MACE-MPA-0+D3(BJ) (machine-learned potential) predicts that the Cl_Te defect (next to 3 Ga) in InGaTe2 (P-6m2, #187) (1 in 16) has a substitutional energy of -0.59 eV.
PET-OMat-S (machine-learned potential) gives the Si_Ge defect (next to 1 Au, 3 Pt and 6 Zn) in PtAuZn2Ge2 (R3m, #160) (1 in 8) a substitutional energy of -0.02 eV.
DFT-PBEsol gives Sb substituting for Sn in SnSiO4 (Cmmm) (1 in 4) a substitutional energy of 2.06 eV.
PET-MAD-S 1.6 (machine-learned potential) predicts that the Ga_Ge defect in Co3NiGeSi3 (R3, #146) (1 in 4) has a substitutional energy of -0.67 eV.
DFT-PBEsol predicts that the As_Ge defect (site 4 of 4) in Ge2Si5 (Imm2, #44) (1 in 8) has a substitutional energy of 0.39 eV.
MACE-MPA-0 (machine-learned potential) predicts that the Bi_Re defect in PbRe2O6 (R-3m, #166) (1 in 6) has a substitutional energy of 1.02 eV.
DFT (LDA) gives the As_Si defect in Zr3Cu4Si2 (P31m, #157) (1 in 6) (remark: doubtful: it includes the strain energy of another functional's geometry) a substitutional energy of -0.35 eV.
DFT-PBEsol predicts that Y substituting for Na in NaTh3 (Pm-3m) (1 in 8) has a substitutional energy of -1.38 eV.
DFT-PBEsol predicts that the Mn_Fe defect in BaFe2Al9 (P6/mmm, #191) (1 in 4) has a substitutional energy of 0.75 eV.
r2SCAN+D3(BJ)-ATM gives a substitutional vanadium impurity at the Mo site in double perovskite Sr2ZnMoO6 (I4/m, #87) (1 in 4) a substitutional energy of 0.95 eV.
DFT (LDA) predicts that the O_C defect in Mo3CP2 (R32, #155) (1 in 4) (remark: doubtful: it includes the strain energy of another functional's geometry) has a substitutional energy of -1.74 eV.
PET-OMat-S (machine-learned potential) gives Mg substituting for Sc (site 1 of 3) in Sc5GaN6 (C2/m) (1 in 10) a substitutional energy of 3.22 eV.
DFT (LDA) predicts that the Hg_Ga defect (site 2 of 4) in Ga4TeSe2S (P3m1, #156) (1 in 16) (remark: doubtful: it includes the strain energy of another functional's geometry) has a substitutional energy of 1.00 eV.
DFT-PBE gives the C_B defect in Co2B (I4/mcm, #140) (1 in 8) a substitutional energy of 1.94 eV.
SevenNet-l3i5+D3(BJ) (machine-learned potential) gives P substituting for S (site 1 of 4) in W3MoS8 (Pmm2) (1 in 16) a substitutional energy of 1.07 eV.
PET-OMat-S (machine-learned potential) gives the Sc_Hf defect in HfZr3 (P6_3/mmc, #194) (1 in 6) a substitutional energy of -0.18 eV.
DFT-PBEsol predicts that the Sb_Hg defect in HgBa2CuO4 (P4/mmm, #123) (1 in 4) (remark: doubtful: it includes the strain energy of another functional's geometry) has a substitutional energy of -0.37 eV.
DFT-r2SCAN predicts that Re substituting for W (site 1 of 2) in W4MoSi10 (Fmmm) (1 in 12) (remark: doubtful: it includes the strain energy of another functional's geometry) has a substitutional energy of 0.09 eV.
DFT-PBE predicts that a substitutional vanadium impurity at the Ta site in TiWTaC3 (I4mm, #107) (1 in 5) has a substitutional energy of 0.46 eV.
DFT (LDA) predicts that the P_Ge defect in Si4C3Ge (Amm2, #38) (1 in 4) (remark: doubtful: it includes the strain energy of another functional's geometry) has a substitutional energy of -1.55 eV.
PET-OMat-S (machine-learned potential) predicts that the Ge_In defect in InAlPAs (R3m, #160) (1 in 7) has a substitutional energy of 0.43 eV.
DFT (LDA) gives the Ag_Ge defect in GeSb2Te4 (R3m, #160) (1 in 4) a substitutional energy of 0.21 eV.
PBE+D3(BJ) gives the P_S defect (site 5 of 6) in Sb4S3Se3 (Pm, #6) (1 in 12) a substitutional energy of 1.66 eV.
DFT-PBEsol gives the La_Th defect in ThB6 (Pm-3m, #221) (1 in 4) (remark: doubtful) a substitutional energy of -0.52 eV.